Within PET-MAD-S 1.6+D3(BJ) (machine-learned potential), Al4SeS3Cl4 in P3m1, trigonal is found to have a modulus of rigidity (Hill average) of 15.58 GPa, a VRH Young's modulus of 39.69 GPa, an elastic stiffness coefficient c11 of 86.08 GPa, an elastic stiffness coefficient c12 of 28.66 GPa, an elastic stiffness coefficient c13 of 6.07 GPa and an elastic stiffness coefficient c33 of 38.58 GPa.
TlInCl6 in C2, monoclinic was studied in PET-OMat-S+D3(BJ) (machine-learned potential), where its modulus of rigidity (Hill average) equals 7.41 GPa, its VRH Young's modulus equals 18.98 GPa, its highest Γ-point phonon frequency of the simulation cell equals 262.1 1/cm, its ΔE_mix vs. C2/m InCl3 and C2/m TlCl3 equals 0.365 meV atom⁻¹ and its Poisson's ratio from the Hill-averaged bulk and shear moduli equals 0.280.
Within PET-OMAD-S (machine-learned potential), Au3Ag4Sn2 in C2/m, monoclinic is found to have a modulus of rigidity (Hill average) of 19.74 GPa, a VRH Young's modulus of 55.68 GPa, a Poisson's ratio from the Hill-averaged bulk and shear moduli of 0.410, a polycrystalline longitudinal sound velocity of 3.175 km s⁻¹, a polycrystalline transverse sound velocity of 1.238 km s⁻¹ and a ΘD (elastic) of 159.3 K.
BaPb3Ca4Te8 in I4/mmm, tetragonal was studied in PET-OMat-S (machine-learned potential), where its modulus of rigidity (Hill average) equals 21.01 GPa, its VRH Young's modulus equals 52.80 GPa, its highest Γ-point phonon frequency of the simulation cell equals 175.2 1/cm, its ΔE_mix vs. P4/mmm BaCaTe2 and P4/mmm PbCaTe2 equals 5.737 meV atom⁻¹, its Poisson's ratio from the Hill-averaged bulk and shear moduli equals 0.257 and its polycrystalline longitudinal sound velocity equals 3.360 km s⁻¹.
Within SevenNet-l3i5 (machine-learned potential), Nb3V3GeSi2 in P-62m, hexagonal is found to have a modulus of rigidity (Hill average) of 73.92 GPa, a VRH Young's modulus of 194.9 GPa, an elastic stiffness coefficient c11 of 278.6 GPa, an elastic stiffness coefficient c12 of 141.8 GPa, an elastic stiffness coefficient c13 of 143.1 GPa and an elastic stiffness coefficient c33 of 211.3 GPa.
Within EAM (force field), Fe3Co2Ni3 in P4mm, tetragonal is found to have a modulus of rigidity (Hill average) of 55.50 GPa, a VRH Young's modulus of 148.3 GPa, an elastic stiffness coefficient c11 of 261.1 GPa, an elastic stiffness coefficient c12 of 56.07 GPa, an elastic stiffness coefficient c13 of 138.9 GPa and an elastic stiffness coefficient c33 of 167.0 GPa.
Within MACE-MPA-0 (machine-learned potential), Ba4Ca2SnGeTe8 in C2/m, monoclinic is found to have a modulus of rigidity (Hill average) of 20.76 GPa, a VRH Young's modulus of 52.29 GPa, a highest Γ-point phonon frequency of the simulation cell of 163.2 1/cm, a ΔE_mix vs. P2/m Ba2CaSnTe4 and P2/m Ba2CaGeTe4 of 0.318 meV atom⁻¹, a Poisson's ratio from the Hill-averaged bulk and shear moduli of 0.259 and a polycrystalline longitudinal sound velocity of 3.541 km s⁻¹.
Within PET-OMat-S (machine-learned potential), Sc5HfZn6 in Cmmm, orthorhombic is found to have a modulus of rigidity (Hill average) of 39.42 GPa, a VRH Young's modulus of 101.5 GPa, a Poisson's ratio from the Hill-averaged bulk and shear moduli of 0.287, a polycrystalline longitudinal sound velocity of 4.734 km s⁻¹, a polycrystalline transverse sound velocity of 2.586 km s⁻¹ and a ΘD (elastic) of 323.6 K.
Mn2FePt4Ni4 in Immm, orthorhombic was studied in SevenNet-0 (machine-learned potential) (remark: doubtful: it relaxed to a cell whose proportions differ from the given one's by over 8%), where its modulus of rigidity (Hill average) equals 44.44 GPa, its VRH Young's modulus equals 122.2 GPa, its highest Γ-point phonon frequency of the simulation cell equals 210.2 1/cm, its Poisson's ratio from the Hill-averaged bulk and shear moduli equals 0.375, its polycrystalline longitudinal sound velocity equals 4.064 km s⁻¹ and its polycrystalline transverse sound velocity equals 1.818 km s⁻¹.
Within GGA-PBEsol, Pt4Ag2SeS5 in Cm, monoclinic is found to have a modulus of rigidity (Hill average) of 24.58 GPa, a VRH Young's modulus of 66.43 GPa, a highest Γ-point phonon frequency of the simulation cell of 360.2 1/cm, a ΔE_mix vs. P-3m1 Pt2AgSe3 and P-3m1 Pt2AgS3 of 3.101 meV atom⁻¹, a Poisson's ratio from the Hill-averaged bulk and shear moduli of 0.351 and a polycrystalline longitudinal sound velocity of 3.389 km s⁻¹.
Ba2Cd2Se3SO16 in P1, triclinic was studied in MACE-MPA-0 (machine-learned potential), where its modulus of rigidity (Hill average) equals 20.52 GPa, its VRH Young's modulus equals 52.60 GPa, its highest Γ-point phonon frequency of the simulation cell equals 1029 1/cm, its ΔE_mix vs. R-3 BaCdS2O8 and R-3 BaCdSe2O8 equals 1.173 meV atom⁻¹, its Poisson's ratio from the Hill-averaged bulk and shear moduli equals 0.282 and its polycrystalline longitudinal sound velocity equals 3.802 km s⁻¹.
Hf2ZrAlN in Cmc2_1, orthorhombic was studied in PET-OMAD-S (machine-learned potential), where its modulus of rigidity (Hill average) equals 80.58 GPa, its VRH Young's modulus equals 201.4 GPa, its highest Γ-point phonon frequency of the simulation cell equals 528.4 1/cm, its ΔE_mix vs. Cmcm Hf3AlN and Cmcm Zr3AlN equals -0.484 meV atom⁻¹, its Poisson's ratio from the Hill-averaged bulk and shear moduli equals 0.250 and its polycrystalline longitudinal sound velocity equals 4.969 km s⁻¹.
Within PET-OMat-S+D3(BJ) (machine-learned potential), GaAl4As2Sb3 in I-4m2 is found to have a modulus of rigidity (Hill average) of 31.70 GPa, a VRH Young's modulus of 80.71 GPa, an elastic stiffness coefficient c11 of 108.7 GPa, an elastic stiffness coefficient c12 of 25.34 GPa, an elastic stiffness coefficient c13 of 44.65 GPa and an elastic stiffness coefficient c33 of 86.41 GPa.
Ba2EuCu6Al3 in C2/m, monoclinic was studied in PET-OMat-S (machine-learned potential), where its modulus of rigidity (Hill average) equals 21.55 GPa, its VRH Young's modulus equals 56.47 GPa, its highest Γ-point phonon frequency of the simulation cell equals 303.6 1/cm, its ΔE_mix vs. R-3m BaCu2Al and R-3m EuCu2Al equals 14.69 meV atom⁻¹, its Poisson's ratio from the Hill-averaged bulk and shear moduli equals 0.310 and its polycrystalline longitudinal sound velocity equals 3.752 km s⁻¹.
Within GGA-PBEsol, CaN6 in Fddd, orthorhombic is found to have a modulus of rigidity (Hill average) of 24.73 GPa, a VRH Young's modulus of 63.74 GPa, a Poisson's ratio from the Hill-averaged bulk and shear moduli of 0.289, a polycrystalline longitudinal sound velocity of 6.056 km s⁻¹, a polycrystalline transverse sound velocity of 3.300 km s⁻¹ and a ΘD (elastic) of 466.4 K.
Within PET-OMAD-S (machine-learned potential), Ag13In2 in P-1, triclinic is found to have a modulus of rigidity (Hill average) of 33.25 GPa, a VRH Young's modulus of 90.19 GPa, a Poisson's ratio from the Hill-averaged bulk and shear moduli of 0.356, a polycrystalline longitudinal sound velocity of 3.769 km s⁻¹, a polycrystalline transverse sound velocity of 1.780 km s⁻¹ and a ΘD (elastic) of 231.0 K.